First-principles data

Q: What does r²SCAN+rVV10 give for the band of the bend of CH bonded to two C and Ru (mixed with the C-C stretch of CH bonded to two C and Ru; the highest in wavenumber of 5 such; 3 modes per cell) at the reacting site after the step RuCp2 → C10H9Ru* + H* (RuCp2 dissociates at a C-H bond of a ring) on Ru(0001), with a quarter layer of O in hcp hollows (2×2) (lateral cell size 1.0 nm²) (remark: such values missed their lab check in r2SCAN+rVV10; the product may have lower forms)?
A: The min. harmonic freq. in the band is 1409 cm^-1 and the ω_harm (highest mode of the band) is 1435 cm^-1.

Task: estimate the r²SCAN+rVV10 result for the band of the rock of CH2 bonded to C and Ga (3 modes per cell) at the reacting site after the step O-H* + GaEt3 → O-GaEt2* + C2H6 on HfO2(-111) (monoclinic, hydroxylated, terminal OH 2.3/nm², bridging OH 2.3/nm²) (lateral cell size 1.3 nm²) (remark: such values missed their lab check in r2SCAN+rVV10; the product may have lower forms).
Answer: min. harmonic freq. in the band 626 cm^-1 and ω_harm (highest mode of the band) 674 cm^-1

Task: estimate the r²SCAN+rVV10 result for the band of the rock of CH3 bonded to N (mixed with the antisymmetric deformation of CH3 bonded to N; the highest in wavenumber of 3 such; 4 modes per cell) at the reacting site after the step Hf(NMe2)4 → Hf(NMe2)3* + NMe2* on bare GaN(10-10) (1.0 nm² cell) (remark: the product may have lower forms).
Answer: min. harmonic freq. in the band 1229 cm^-1, ω_harm (highest mode of the band) 1272 cm^-1, harmonic wavenumber for polarization perpendicular to the surface 1267 cm^-1 and harmonic wavenumber for an electric field parallel to the surface 1243 cm^-1

Task: estimate the r²SCAN+rVV10 result for the band of the antisymmetric Mo-C stretch of C bonded to Mo and O (3 modes per cell) at the reacting site after the step Mo(CO)6 → Mo(CO)5* + CO* on clean Al(111) surface (lateral cell size 1.1 nm²) (remark: such values missed their lab check in r2SCAN+rVV10; the product may have lower forms).
Answer: min. harmonic freq. in the band 392 cm^-1 and ω_harm (highest mode of the band) 402 cm^-1

Q: What does r²SCAN+rVV10 give for the band of the antisymmetric C-H stretch of CH3 bonded to C (mixed with the antisymmetric C-H stretch of CH3 bonded to N; 3 modes per cell) at the reacting site before the step (O)2Hf(NEtMe)2* + H2O → (O)2Hf(NEtMe)(OH)* + HNEtMe (earlier: Hf(NEtMe)4 binds at O-H and loses NEtMe as HNEtMe, then the grafted group loses NEtMe as HNEtMe to another O-H) on OH-terminated amorphous SiO2 (4.1 OH nm⁻²) (lateral cell size 1.5 nm²) (remark: such values missed their lab check in r2SCAN+rVV10; one small patch, and a learned potential made the glass)?
A: The min. harmonic freq. in the band is 3103 cm^-1 and the ω_harm (highest mode of the band) is 3109 cm^-1.

Task: estimate the r²SCAN+rVV10 result for the band of the rock of CH3 bonded to N (mixed with the antisymmetric N-C stretch of CH3 bonded to N; the 3rd highest in wavenumber of 4 such; 6 modes per cell) at the reacting site after the step C-H* + Hf(NMe2)4 → C-Hf(NMe2)3* + HNMe2 on diamond(111) with each topmost C atom bonded to one H atom (lateral cell size 0.9 nm²) (remark: the product may have lower forms).
Answer: min. harmonic freq. in the band 1075 cm^-1 and ω_harm (highest mode of the band) 1095 cm^-1

Q: What does r²SCAN+rVV10 give for the band of the C-H stretch of CH3 bonded to N (the 3rd highest in wavenumber of 3 such; 6 modes per cell) at the reacting site after the step O-H* + Hf(NMe2)4 → O-Hf(NMe2)3* + HNMe2 on hydroxylated MgO(111), with 13.1 bridging OH per nm² (0.9 nm² cell) (remark: such values missed their lab check in r2SCAN+rVV10; the product may have lower forms)?
A: The min. harmonic freq. in the band is 2853 cm^-1, the ω_harm (highest mode of the band) is 2875 cm^-1, the harmonic wavenumber for polarization perpendicular to the surface is 2867 cm^-1 and the harmonic wavenumber for an electric field parallel to the surface is 2862 cm^-1.

Q: What does r²SCAN+rVV10 give for the band of the torsion of CH3 bonded to N (mixed with the skeletal bend at Hf bonded to three N and Si; rock of CH3 bonded to N; 4 modes per cell) at the reacting site after the step Si-H* + Hf(NMe2)4 → Si-Hf(NMe2)3* + HNMe2 on 4H-SiC(0001) with one Si–H bond at every outermost Si atom (lateral cell size 1.0 nm²) (remark: the product may have lower forms)?
A: The min. harmonic freq. in the band is 334 cm^-1, the ω_harm (highest mode of the band) is 361 cm^-1, the harmonic wavenumber for polarization perpendicular to the surface is 350 cm^-1 and the harmonic wavenumber for an electric field parallel to the surface is 360 cm^-1.

Q: What does r²SCAN+rVV10 give for the band of the antisymmetric deformation of CH3 bonded to N (the higher in wavenumber of 2 such; 2 modes per cell) at the reacting site after the step SiMe3(NMe2) → SiMe3* + NMe2* on clean Rh(111) surface (lateral cell size 1.0 nm²) (remark: such values missed their lab check in r2SCAN+rVV10; the product may have lower forms)?
A: The min. harmonic freq. in the band is 1456 cm^-1 and the ω_harm (highest mode of the band) is 1473 cm^-1.

Q: What does r²SCAN+rVV10 give for the band of the antisymmetric Si-C stretch of CH3 bonded to Si (mixed with the rock of CH3 bonded to Si; the lower in wavenumber of 2 such; 2 modes per cell) at the reacting site after the step SiMe3Cl → SiMe3* + Cl* on pristine TiN(100) (lateral cell size 1.2 nm²) (remark: such values missed their lab check in r2SCAN+rVV10; the product may have lower forms)?
A: The min. harmonic freq. in the band is 662 cm^-1 and the ω_harm (highest mode of the band) is 671 cm^-1.

Q: What does r²SCAN+rVV10 give for the band of the C-H stretch of CH bonded to two C and Ru (5 modes per cell) at the reacting site after the step RuCp2 → Ru(C5H5)* + C5H5* on clean Ta(110) surface (lateral cell size 1.2 nm²) (remark: such values missed their lab check in r2SCAN+rVV10; the product may have lower forms)?
A: The min. harmonic freq. in the band is 3206 cm^-1 and the ω_harm (highest mode of the band) is 3235 cm^-1.

Task: estimate the r²SCAN+rVV10 result for the band of the scissor of NH2 bonded to Si (the lower in wavenumber of 2 such; 2 modes per cell) at the reacting site after the step Ru(chd)(CO)3 → Ru(chd)(CO)2* + CO (chd = 1,3-cyclohexadiene) on β-Si3N4(0001) with surface densities of 6.0 nm⁻² for NH2 and 6.0 nm⁻² for NH (lateral cell size 1.5 nm²) (remark: such values missed their lab check in r2SCAN+rVV10; the product may have lower forms).
Answer: min. harmonic freq. in the band 1526 cm^-1 and ω_harm (highest mode of the band) 1530 cm^-1